Calculated properties

At the DFT-PBEsol level, L10 TiGa shows a phonon contribution to the resistivity at T = 300 K along the best-conducting axis of 12.80 micro-ohm cm, a maximum-to-minimum directional resistivity ratio of 2.20, a resistivity due to phonon scattering at 77 K, calculated with Ziman's formula of 2.01 micro-ohm cm, a phonon-limited temperature coefficient of resistivity α (300 K) of 0.38 % per K, a Drude transport lifetime τ_tr at T = 300 K of 12.7 fs and a ħω_p (PBEsol) of 4.97 eV.
According to DFT (r2SCAN), CaPdSn₂ in Cmcm has a phonon contribution to the resistivity at T = 300 K along the best-conducting axis of 17.57 micro-ohm cm, a maximum-to-minimum directional resistivity ratio of 1.25, an electrical resistivity due to phonon scattering at 77 K, calculated with Ziman's formula and the r2SCAN functional of 4.09 micro-ohm cm, a phonon-limited (1/ρ)(dρ/dT) at T = 300 K from r2SCAN of 0.345 % per K, a Drude momentum relaxation time at T = 300 K calculated with r²SCAN of 10.8 fs and a plasma energy ħω_p (r2SCAN) of 4.77 eV.
According to a learned potential, on a structure that the potential relaxed and DFT didn't, Li₂MgPtO₃ in Pmmn has a V_MLIP (MLIP-relaxed geometry, not DFT-relaxed) of 10.16 Å^3/atom, an E_f (MLIP energy and geometry, not DFT-relaxed) of -1.911 eV per atom and an energy relative to competing phases from a machine-learning potential, on a geometry optimized with the potential but not with DFT of 89 meV atom⁻¹.
At the DFT-PBEsol level, Li₂SnBi in P4/mmm (wavelength: 633, thickness: 10) shows a minimum ħω_p over polarizations of 6.28 eV, a middle principal plasma frequency normalised by the highest of 1, a reflectivity at 633 nm of 86 %, a −ε′/ε″ (633 nm) of 6.00, a lightness L* of 88 and an a* of 7.
At the hybrid DFT (HSE06) level, Cs₃PO₂S₂ in Pnma shows a calculated direct band gap of 4.64 eV.
According to r2SCAN+rVV10, NaGe₂H₂(OH) in R3̄m has a net magnetization of 0.0 μB per atom.
According to r2SCAN+rVV10, Cs₂NiI₆ in I4/mmm has a net magnetization of 0.0 μB per atom.
At the DFT (r2SCAN) level, YGe₂ in I4₁/amd shows a volume of 22 Å^3/atom.
At the r2SCAN+D4 level, Hg₂IF₃ in Cm shows a volume of 20 Å^3/atom.
According to G₀W₀@r2SCAN, before the exciton, Tl₂TeCl₆ in R3̄ has a calculated G0W0 band gap without excitonic effects of 4.07 eV.
At the DD-r2SCANH with spin-orbit coupling level, SrY₂Te₄ in P2/m shows a DD-r2SCANH minimum direct gap minus fundamental gap of 0.00 eV.
At the r2SCAN+rVV10 level, Rb₂Te₃ in Pnma shows a density ρ of 4.60 g/cc, a formation energy with respect to competing phases of -22 meV atom⁻¹ and an E_coh of 2.71 eV per atom.
According to DFT (r2SCAN), MgMoO4 in Cmcm has an optical permittivity ε_opt of 3.23, a lowest Γ-point optical vibrational wavenumber of 113 1/cm and a highest zone-centre vibrational frequency including the LO shift of 1010 1/cm.
At the hybrid DFT (HSE06) level, CsAl₂OF₅ in Imma shows a volume of 13 Å^3/atom.
At the DFT (r2SCAN) level, Li₃Cu₂In₅O₁₀ in P2/m shows a formation energy from the elements of -1.7 eV per atom.
At the DFT-PBEsol level, PdGaAl in Pnma (wavelength: 633, thickness: 10) shows a metric chroma (C*) of 22, a solar absorption efficiency of a flat surface of 21 %, a visible light transmittance of a film 10 nm thick of 49 %, a spectral bandwidth of optical hyperbolicity of 0.00 eV and a variation of reflectance R with polarisation at 633 nm of 2 points.